First-principles data

Within HSE06, magnesium replacing silicon neighboring hafnium replacing silicon in β-N4Si3 (space group P6_3/m, no. 176) (lowest-energy configuration for each charge state) (remark: not checked against measurements) is found to have a (−1/−2) defect level above the top of the valence band of 1.56 eV, a ∂(ε(-1/-2) − E_VBM)/∂P of 8 meV/GPa and a pressure coefficient of the (-1/-2) transition level relative to the conduction band, as depth below the CBM of 6 meV/GPa.